| crystal | space group | case | functional | remark | result |
|---|---|---|---|---|---|
| an extra Li atom in fluorosilicate glass (SiOF) with 7% F | - | charge +1, mean over cells | DFT-r2SCAN | the glass is a bond-switching model | Bader charge of Li (at the start of migration) 0.93 e; net spin moment (at the start of migration) 0 μB; distance from Li to its nearest atom (at the start of migration) 1.94 Å; strain energy of the glass (at the start of migration) 0.49 eV |
| OH-terminated amorphous HfO2 (6.7 OH nm⁻²) | - | reaction O-H* + HfCp2Cl2 → O-Hf(C5H5)2Cl* + HCl (HfCp2Cl2 = dichlorobis(cyclopentadienyl)hafnium) at a full inhibitor layer of bis(dimethylamino)dimethylsilane (bound by SiMe2(NMe2)2 + H* → SiC4H12N* + C2H7N; 1.7 per nm²), less one molecule per cell,, 1.19 nm² cell | r²SCAN+rVV10 | not checked against measurements; from a constrained structure, not a true saddle; one patch of a glass that a learned potential made | transition-state energy (relative to the separated reactants) 0.14 eV; activation barrier (from the adsorbed state) 1.45 eV; shift of the transition-state energy by the inhibitor (inhibited less uninhibited surface, each at its best site) 0.70 eV |
| diamond (C) | - | copper at a substitutional site (Cu_{C}), net spin 2 μB at charge -1 and 1 μB at charge -2 | DFT-r2SCAN | the carrier changes its orbital on the way; from an extrapolated curve; such barriers missed their lab check, and real ones can be far lower | classical capture barrier from the configuration-coordinate curves (electron capture at charge -1) 0.76 eV |
| aqueous reaction H2SO4 + Al(OH)2(OAl(OH)2(H2O))(H2O) → S(O)2(OH)(OAl(OH)2(H2O)) + Al(OH)3(H2O) | - | undissociated molecules at 1 mol/L in pure water, no explicit solvent | DLPNO-CCSD(T)/CBS//B3LYP-D4 plus ωB97M-V/SMD solvation | checked against only a few measurements | Gibbs energy of reaction at 25 °C -20.8 kJ/mol |
| reaction chd* → cyclo[CH2CHCHCHCHCH]* + H* on Si-terminated tetragonal MoSi2(112) | - | chd: 1,3-cyclohexadiene | harmonic transition-state theory on optB88-vdW//rev-vdW-DF2 | the same calculation in rev-vdW-DF2 missed its lab check on barriers | log10 of the forward rate constant in s⁻¹ (200 °C) 0.5; log10 of the forward rate constant in s⁻¹ (300 °C) 2.9; log10 of the forward rate constant in s⁻¹ (400 °C) 4.6; log10 of the backward rate constant in s⁻¹ (300 °C, per site at unit coverages) 3.0; log10 of the reaction probability per collision from the gas (300 °C) 0.0 |
| amorphous Ga-Zn oxide (Ga:Zn = 1:5) | - | O atom (bonded to 4 Zn; 3.08 Å from the defect) at an O vacancy holding one H (charge +1; as H on metal; the missing O was bonded to 4 Zn; nearest metals Zn at 1.7 Å, Zn at 2.1 Å, Zn at 2.8 Å, Zn at 3.2 Å and Zn at 3.6 Å) | DFT-r2SCAN | such values missed their lab check; a learned potential made the glass; includes a lasting rearrangement of the glass | quadrupole coupling C_Q of ¹⁷O -1.52 MHz; field-gradient asymmetry η 0.64 |
| Zr-substituted wurtzite AlN (cation-site fraction 6.25%) with compensating cation vacancies (cation-site fraction 2.08%) | - | (0001) film at -2% biaxial strain, one quasi-random Al44Zr3N48 cell | DFT-r2SCAN | the same calculation in r2SCAN+rVV10 missed its lab check | electromechanical coupling kt² 10.0 % |
| a-In–Ga–Zn–O with cation ratio In:Ga:Zn = 1:4:1 | - | Ga atom (bonded to 5 O; to 6 O without the defect; 3.82 Å from the defect) at an O vacancy holding one H (charge -1; as H on metal; the missing O was bonded to 3 Ga; nearest metals Ga at 1.8 Å, Ga at 2.0 Å, Ga at 2.3 Å, In at 2.8 Å and Ga at 2.9 Å) | DFT-r2SCAN | not checked against measurements; a learned potential made the glass; metals trap two of the electrons, and in HSE06 such forms are almost never as stable as charge +1; includes a lasting rearrangement of the glass; without the cell's charged background, about 0.2 eV higher per unit of positive charge; with the core hole its sign may differ | initial-state Ga 1s binding-energy shift (relative to its element's mean in the defect-free film) -0.21 eV; initial-state Ga 1s binding-energy shift (relative to the same atom without the defect) 0.29 eV |
| polar o-phase (Pca21) ZrO2 (011) film with 8 layers of metal ions and vacuum on both sides | - | polar axis c, with 1 × (Cl⁻ added on the positive face and H⁺ added on the negative face) per 38 Å² cell | LDA on r²SCAN+rVV10 geometries | not checked against measurements; sensitive to the arrangement of H | vacuum level at the polarization's positive face minus that at its negative face 2.40 eV |
| amorphous InGaZnO4 with a low mass density of 5.24 g cm⁻³ | - | H atom (of a hydroxyl; nearest O at 0.975 and 2.35 Å; its O has Zn at 1.97 Å (which has 4 O), In at 2.12 Å (4 O), In at 2.49 Å (6 O)) at interstitial H (charge +1; as a hydroxyl; nearest metals Zn at 2.4 Å, In at 2.6 Å, In at 2.9 Å, In at 3.1 Å and Ga at 3.2 Å) | LAK on r²SCAN geometries | such values missed their lab check, which had only other elements; a learned potential made the glass | quadrupole coupling C_Q of ²H 0.272 MHz; field-gradient asymmetry η 0.03 |
| HBr/a-SiO2 (2.1 OSiMe3 nm⁻², 2.1 OH nm⁻²) | - | coverage 0.69 per nm², intact | r²SCAN+rVV10 | one small patch, and a learned potential made the glass; the surface is metastable, as it has a lower form | deformation energy of the surface 0.05 eV; deformation energy of the adsorbate 0.01 eV; interaction energy of the deformed adsorbate and surface -0.45 eV; nonlocal dispersion term of the adsorption energy -0.16 eV; zero-point energy change on adsorption 0.04 eV; highest harmonic wavenumber of the adsorbate 2265 cm-1 |
| the reaction Al(C2H5)2I* → Al(C2H5)2* + I* on Al/Sc-terminated Al3Sc(111) | - | - | optB88-vdW//rev-vdW-DF2 | the same calculation in rev-vdW-DF2 missed its lab check; no saddle, as the path falls straight to the products | energy of the proposed path's top relative to the gas-phase reactant -1.98 eV |
| short-circuited TiC(001)/KNbO3(001)/TiC(001) heterostructure with KNbO3 in the tetragonal P4mm phase | - | 16 cation planes thick, ending in NbO2 below and KO above, rock-salt TiC strained to fit the film, abrupt single-domain model, polarized away from the top interface | PBEsol with a finer k-mesh on r²SCAN+rVV10 geometries | the same calculation in HSE06 missed its lab check; the electrode is strained by up to 8.1%; sensitive to the k-mesh; carriers spilled into the film in r2SCAN+rVV10, so barriers and fields reflect a pinned band edge, not the interface | electron barrier (interface that the polarization points away from) 0.13 eV; electron barrier (interface that the polarization points toward) -0.36 eV; hole barrier (interface that the polarization points away from) 1.41 eV; hole barrier (interface that the polarization points toward) 1.89 eV |
| MgSiO3 (amorphous) | - | reaction Si-O + H2O → Si-OH + H-O of one molecule with one Si-O bond, at one 1.62 Å bond picked as typical, with the attacked Si bonded to 4 O, and the leaving O to 2 Si at an angle of 122° to the bond | r²SCAN on r²SCAN+rVV10 geometries | the same calculation in r2SCAN+rVV10 missed its lab check on reaction energies; a learned potential made the glass; other bonds change too; the search is unsure in glasses with a metal; the attacked bond doesn't fully break | reaction energy (from the free gas and the empty glass, negative if favourable) 0.94 eV |
| pair of neutral Se and Ir atoms in vacuum | - | lowest electronic state found, relative to the separate atoms | scalar-relativistic Hartree-Fock | not checked against measurements; lacks spin-orbit coupling, which matters here | interaction energy (1.1 Å apart) 132.1 eV; interaction energy (1.2 Å apart) 82.97 eV; interaction energy (1.3 Å apart) 51.83 eV; interaction energy (1.4 Å apart) 32.06 eV; interaction energy (1.5 Å apart) 19.50 eV; interaction energy (1.6 Å apart) 11.55 eV |
| rutile TiO2 | P42/mnm | interstitial H, charge 0, spin 1/2, about C1 symmetry, nucleus: Ti with 6 O at 1.91 to 2.00 Å, 3.5 Å from the atom with the most spin | r²SCAN on HSE06 geometries | - | net spin on the atom (in its Voronoi cell) 0.032 electrons |
| a-In–Ga–Zn–O with cation ratio In:Ga:Zn = 1:2:1 | - | Ga atom (bonded to 5 O; 3.81 Å from the defect) at interstitial H (charge -1; as H on metal; nearest metals Ga at 1.6 Å, Zn at 2.1 Å, Ga at 2.7 Å, Ga at 3.1 Å and Ga at 3.2 Å) | DFT-r2SCAN | not checked against measurements; a learned potential made the glass; usually not the lowest form at this charge; includes a lasting rearrangement of the glass; without the cell's charged background, about 0.2 eV higher per unit of positive charge; with the core hole its sign may differ | initial-state Ga 1s binding-energy shift (relative to its element's mean in the defect-free film) 0.30 eV; initial-state Ga 1s binding-energy shift (relative to the same atom without the defect) 0.00 eV |
| CH2CH* → CH2* + CH* over the Si-terminated (011) facet of RhSi (MnP-type structure, b < a < c) | - | - | rev-vdW-DF2 | this method missed its lab check | activation barrier from the adsorbed reactant 1.56 eV |
| HCOOH* → COOH* + H* on Mo(110) precovered with 5.3 Br/nm² | - | 1.12 nm² cell | rev-vdW-DF2 | this method missed its lab check on clean surfaces' barriers; the barrier may be too high, as the path starts above the reactants' lowest state; the layer rearranges into a higher form than its reference, and a lower one may exist | energy of the transition state less that on the clean surface, both relative to the gas 0.63 eV |
| Si | Fd-3m, no. 227 | ordered substitutional alloy with Ge occupying 1/8 of the Si sites, neutral Si7Ge cell of symmetry P-43m, in shear on (111) along [11-2], other stresses relaxed | DFT-r2SCAN | - | shortest Si-Ge distance (among the unstrained crystal's neighbours, at the highest stress) 2.38 Å; longest Si-Ge distance (among the unstrained crystal's neighbours, at the highest stress) 2.48 Å; shortest Si-Si distance (among the unstrained crystal's neighbours, at the highest stress) 2.33 Å; longest Si-Si distance (among the unstrained crystal's neighbours, at the highest stress) 2.43 Å |
| tetragonal (P42/nmc) ZrO2 with Sc on 6.25% of the cation sites and Mo on 3.12% of the cation sites | - | stress-free, one quasi-random Zr29Sc2MoO64 cell | DFT-HSE06 | not checked against measurements | calculated band gap (counting any defect levels) 3.93 eV |
| Cu2O(100) surface bearing 5.6 bridging OH groups per nm², representing the native oxide of copper | - | reaction C5H7O2* + H2 → Hacac + H* at a full inhibitor layer of acetylacetone (enol) (bound by Hacac + OH* → C5H7O2* + H2O; 2.8 per nm²), 1.43 nm² cell, gas at 10 Pa | transition-state theory on HSE06-D3(BJ)//r²SCAN+rVV10 | r2SCAN+rVV10 missed its lab check on layers' densities and losses; a higher saddle may lie on the way | log10 of the net rate per site in s⁻¹, ignoring competing reactions (150 °C) -8.7; log10 of the net rate per site in s⁻¹, ignoring competing reactions (250 °C) -6.5; log10 of the net rate per site in s⁻¹, ignoring competing reactions (350 °C) -5.0; log10 of the net rate per site in s⁻¹, ignoring competing reactions (450 °C) -3.9 |
| gaseous FeI2(CO)4 | - | name: tetracarbonyldiiodoiron | B2GP-PLYP-D3(BJ)//ωB97X-D3(BJ) | not checked against measurements; spin-contaminated | vertical ionization energy 8.75 eV |
| adatom on Cu(111) | - | reaction Cu* + CH3COOH(g) → Cu(CH3COO)(g) + 0.5 H2(g) at the added Cu atom (originally bonded to 3 Cu), 1.37 nm² cell | RPBE//r²SCAN+rVV10 | not checked against measurements | overall reaction energy per atom removed 1.71 eV |